- monoclinic Ag$_2$HgSiSe$_3$S (space group #8): r2SCAN+rVV10 and r2SCAN position of the strongest infrared absorption band 509 1/cm, intensity of the strongest infrared line 624 km/mol, total intensity of the IR-active modes 2001 km/mol, highest longitudinal-optic (LO) polar mode frequency 530 1/cm
- monoclinic CsLaP$_4$O$_{12}$ (space group #4): r2SCAN position of the strongest infrared absorption band 935 1/cm, intensity of the strongest infrared line 1621 km/mol, total intensity of the IR-active modes 13095 km/mol, highest longitudinal-optic (LO) polar mode frequency 1341 1/cm
- triclinic Cs$_2$U$_3$O$_8$(TeO$_3$)$_2$ (space group #2): r2SCAN position of the strongest infrared absorption band 843 1/cm, intensity of the strongest infrared line 2387 km/mol, total intensity of the IR-active modes 15775 km/mol, highest longitudinal-optic (LO) polar mode frequency 909 1/cm
- triclinic Mg$_2$MnSbO$_6$ (space group #1): r2SCAN+U and HSE06 position of the strongest infrared absorption band 496 1/cm, intensity of the strongest infrared line 1150 km/mol, total intensity of the IR-active modes 7684 km/mol, highest longitudinal-optic (LO) polar mode frequency 771 1/cm
- orthorhombic MgNb$_2$S$_4$ (space group #58): r2SCAN position of the strongest infrared absorption band 273 1/cm, intensity of the strongest infrared line 329 km/mol, total intensity of the IR-active modes 1152 km/mol, highest longitudinal-optic (LO) polar mode frequency 437 1/cm
- rhombohedral LaY$_2$ScSe$_6$ (space group #146): r2SCAN+rVV10 and r2SCAN position of the strongest infrared absorption band 163 1/cm, intensity of the strongest infrared line 968 km/mol, total intensity of the IR-active modes 4375 km/mol, highest longitudinal-optic (LO) polar mode frequency 268 1/cm
- orthorhombic Ba$_2$MgAsP (space group #36): r2SCAN+rVV10 and r2SCAN position of the strongest infrared absorption band 197 1/cm, intensity of the strongest infrared line 447 km/mol, total intensity of the IR-active modes 2094 km/mol, highest longitudinal-optic (LO) polar mode frequency 297 1/cm
- trigonal Dy$_2$O$_2$(CN$_2$) (space group #164): r2SCAN position of the strongest infrared absorption band 2134 1/cm, intensity of the strongest infrared line 3600 km/mol, total intensity of the IR-active modes 7357 km/mol, highest longitudinal-optic (LO) polar mode frequency 2230 1/cm
- PuPO4 (space group P21/c): r2SCAN and HSE06 position of the strongest infrared absorption band 1014 1/cm, intensity of the strongest infrared line 945 km/mol, total intensity of the IR-active modes 4790 km/mol, highest longitudinal-optic (LO) polar mode frequency 1166 1/cm
- trigonal GaSiPS (space group #156): r2SCAN+rVV10 and r2SCAN position of the strongest infrared absorption band 299 1/cm, intensity of the strongest infrared line 474 km/mol, total intensity of the IR-active modes 871 km/mol, highest longitudinal-optic (LO) polar mode frequency 495 1/cm
- tetragonal BaAg$_2$O$_2$ (space group #141): r2SCAN position of the strongest infrared absorption band 493 1/cm, intensity of the strongest infrared line 767 km/mol, total intensity of the IR-active modes 2091 km/mol, highest longitudinal-optic (LO) polar mode frequency 570 1/cm
- tetragonal SrCaTi$_2$N$_4$ (space group #99): r2SCAN position of the strongest infrared absorption band 448 1/cm, intensity of the strongest infrared line 9686 km/mol, total intensity of the IR-active modes 15032 km/mol, highest longitudinal-optic (LO) polar mode frequency 872 1/cm
- arsenopyrite-type RuSbS: r2SCAN position of the strongest infrared absorption band 308 1/cm, intensity of the strongest infrared line 288 km/mol, total intensity of the IR-active modes 1593 km/mol, highest longitudinal-optic (LO) polar mode frequency 411 1/cm
- orthorhombic Ca$_3$SbAs (space group #59): r2SCAN+rVV10 and r2SCAN position of the strongest infrared absorption band 182 1/cm, intensity of the strongest infrared line 423 km/mol, total intensity of the IR-active modes 1662 km/mol, highest longitudinal-optic (LO) polar mode frequency 262 1/cm
- monoclinic LiSr$_2$SiO$_4$F (space group #11): r2SCAN position of the strongest infrared absorption band 985 1/cm, intensity of the strongest infrared line 794 km/mol, total intensity of the IR-active modes 4620 km/mol, highest longitudinal-optic (LO) polar mode frequency 1054 1/cm
- orthorhombic Zn$_2$NBr (space group #33): r2SCAN position of the strongest infrared absorption band 719 1/cm, intensity of the strongest infrared line 382 km/mol, total intensity of the IR-active modes 1435 km/mol, highest longitudinal-optic (LO) polar mode frequency 756 1/cm